Simulation summary

## MnFe3Si4 (R3)
r2SCAN results
density: 6.25 g/cm³
energy above competing phases: 24 meV/atom
cohesive energy: 4.77 eV/atom
states at Fermi level: 0.53 per eV per atom

## CoLaO3 (C2/c)
r²SCAN+U results
density: 6.88 g/cm³
experiment: CoLaO3 (R-3c): density 7280 kg/m³ (298 K, theoretical density from lattice constants)

## V3NaO7 (Pnma)
r2SCAN results
density: 3.47 g/cm³
energy above competing phases: 36 meV/atom
cohesive energy: 5.72 eV/atom

## Au3AsTe4 (Pmn21)
r²SCAN+rVV10 results
density: 8.19 g/cm³
energy above competing phases: 164 meV/atom
cohesive energy: 2.97 eV/atom
states at Fermi level: 0.32 per eV per atom